tetragonal ordered Sn0.5Si0.5O2 [I4_1/amd], neutral Sn vacancy defect, 36 atoms per supercell by PBE -> average outward relaxation of the first-neighbor shell around the defect 0.116 Å, maximum host-atom displacement Δr_max 0.152 Å
Li2MgMn3O8 [R-3m], neutral Li vacancy, 56-atom cell by PBE -> average outward relaxation of the first-neighbor shell around the defect 0.032 Å, maximum host-atom displacement Δr_max 0.072 Å
GeSi11 [P3m1], neutral Si vacancy (site 3 of 11), 48-atom cell by PBEsol -> average outward relaxation of the first-neighbor shell around the defect -0.282 Å, maximum host-atom displacement Δr_max 0.587 Å
trigonal ordered WSSe0.5Te0.5 [P3m1], neutral Se-on-Te antisite defect, 24 atoms per supercell by r2SCAN+D3(BJ) -> average outward relaxation of the first-neighbor shell around the defect -0.028 Å, maximum host-atom displacement Δr_max 0.029 Å
rock-salt CdS [Fm-3m], neutral S vacancy defect, 32 atoms per supercell by r²SCAN -> average outward relaxation of the first-neighbor shell around the defect 0.082 Å, maximum host-atom displacement Δr_max 0.082 Å
monoclinic ordered Mg0.5Cd0.25Zn0.25Te [Pm], neutral Te-on-Mg antisite defect (site 1 of 2), 32 atoms per supercell by PBEsol -> average outward relaxation of the first-neighbor shell around the defect 0.169 Å, maximum host-atom displacement Δr_max 0.352 Å
TaMoS3Te [P3m1], neutral Te-on-Mo antisite, 24-atom cell by PBE+D3(BJ) -> average outward relaxation of the first-neighbor shell around the defect 0.302 Å, maximum host-atom displacement Δr_max 0.302 Å
spinel ZnIn2O4 [Fd-3m], neutral In vacancy defect, 28 atoms per supercell by PBE -> average outward relaxation of the first-neighbor shell around the defect 0.190 Å, maximum host-atom displacement Δr_max 0.218 Å